Simulation summary

TiSnS4, nanosheet, isotropic in-plane strain of -2%; PET-OMat-S (machine-learned potential); elastic strain energy: 7.968 meV atom⁻¹; average in-plane stress σ2D (+ tensile, − compressive): -1.793 N/m
Al2NP in R3m, #160, ε_biax = +1.5% in the (0001) plane, all other strains zero; PBE+D3(BJ); elastic strain energy: 5.153 meV atom⁻¹; mean in-plane stress σ∥ (positive = tensile): 3.663 GPa
W2MoSi6 in C222, #21, under biaxial strain of +2.4% in the (100) plane; PBEsol; elastic strain energy: 23.70 meV atom⁻¹; mean in-plane stress σ∥ (positive = tensile): 11.35 GPa
CdHgTe2 in R3m, #160, -1% strain applied along the [1-100] axis; PBEsol; elastic strain energy: 0.432 meV atom⁻¹; σ (uniaxial, tension positive): -0.381 GPa
Hg5Se2Te3 in R3m, #160, under biaxial strain of +2% in the (001) plane; SevenNet-l3i5 (machine-learned potential); elastic strain energy: 5.742 meV atom⁻¹; mean in-plane stress σ∥ (positive = tensile): 1.306 GPa
ScAl2N3 in P3m1, #156, under biaxial strain of -1% in the (0001) plane; revTPSS; elastic strain energy: 3.011 meV atom⁻¹; mean in-plane stress σ∥ (positive = tensile): -3.790 GPa
gamma′-Fe3NiN, -0.75% strain applied along the [110] axis; MACE-MPA-0 (machine-learned potential); elastic strain energy: 0.461 meV atom⁻¹; σ (uniaxial, tension positive): -1.839 GPa
GeSi2O6 in C222, +1.6% uniaxial strain along [001], other dimensions held; PBE (remark: doubtful); elastic strain energy: 1.666 meV atom⁻¹
CdSiSeTe2, nanosheet, +1% in-plane uniaxial strain perpendicular to the shortest lattice vector, other dimensions fixed; MACE-MPA-0 (machine-learned potential); elastic strain energy: -3.690 meV atom⁻¹; uniaxial stress as force per unit width (positive for tension): -1.308 N/m
LaPb2TaO6 in R-3, #148, applied [11-20]–[0001] shear of +3.6%; SevenNet-l3i5+D3(BJ) (machine-learned potential); elastic strain energy: 2.696 meV atom⁻¹; shear stress σs: 1.567 GPa
HgZn3Se2Te2 in P3m1, -1.5% biaxial strain in the (0001) plane; PBEsol+U; elastic strain energy: 3.603 meV atom⁻¹; mean in-plane stress σ∥ (positive = tensile): -1.468 GPa
SnSiO4 in P2, #3, under biaxial strain of +2.4% in the (010) plane; rigid-ion Morse (force field); elastic strain energy: 4.677 meV atom⁻¹; mean in-plane stress σ∥ (positive = tensile): 1.918 GPa
In2Ga2As3Sb in Pm, #6, under biaxial strain of +1% in the (001) plane; PBEsol; elastic strain energy: 1.855 meV atom⁻¹; mean in-plane stress σ∥ (positive = tensile): 1.106 GPa
TaCu in R-3m, #166, under biaxial strain of +0.75% in the (0001) plane; ADP (force field) (remark: doubtful: it relaxed to a cell whose proportions differ from the given one's by over 8%); elastic strain energy: 1.114 meV atom⁻¹; mean in-plane stress σ∥ (positive = tensile): 1.475 GPa
rhombohedral perovskite LaAlO3, +2.4% strain applied along the [1-100] axis; MACE-MPA-0 (machine-learned potential); elastic strain energy: 5.454 meV atom⁻¹; σ (uniaxial, tension positive): 6.550 GPa
hcp Hf, +1% strain applied along the [11-20] axis; PET-OMAD-S (machine-learned potential); elastic strain energy: 0.781 meV atom⁻¹; σ (uniaxial, tension positive): 1.155 GPa
2H-AlN, +2% strain along [11-20], no Poisson relaxation; PBE; elastic strain energy: 4.711 meV atom⁻¹; σ (uniaxial, tension positive): 7.154 GPa
low cristobalite (SiO2), under biaxial strain of +2.4% in the (001) plane; non-SCC DFTB (tight binding); elastic strain energy: 3.369 meV atom⁻¹; mean in-plane stress σ∥ (positive = tensile): 1.611 GPa
PbHgTe2 in R3m, +3.6% biaxial strain in the (0001) plane, other dimensions held; MACE-MPA-0+D3(BJ) (machine-learned potential); elastic strain energy: 15.12 meV atom⁻¹; mean in-plane stress σ∥ (positive = tensile): 1.592 GPa
Na2In2S3 in C2/m, #12, under biaxial strain of -0.8% in the (010) plane; PET-MAD-S 1.6 (machine-learned potential); elastic strain energy: 0.765 meV atom⁻¹; mean in-plane stress σ∥ (positive = tensile): -0.605 GPa
AuCu2AsSe3S in Cm, +3% uniaxial strain along [001]; PET-OMAD-S (machine-learned potential); elastic strain energy: 1.565 meV atom⁻¹; σ (uniaxial, tension positive): 0.773 GPa
BaSrZr2O6 in Amm2, #38, +2.4% strain along [001], no Poisson relaxation; r2SCAN; elastic strain energy: 6.441 meV atom⁻¹; σ (uniaxial, tension positive): 5.685 GPa
Zr3NbTi4Si8 in Pmm2, #25, ε_biax = +1.6% in the (001) plane, all other strains zero; MACE-MPA-0 (machine-learned potential); elastic strain energy: 9.297 meV atom⁻¹; mean in-plane stress σ∥ (positive = tensile): 5.534 GPa
Ru2PtNiGe4 in Pm, +2% uniaxial strain along [100], other dimensions held; MACE-MPA-0 (machine-learned potential); elastic strain energy: 4.085 meV atom⁻¹; σ (uniaxial, tension positive): 4.166 GPa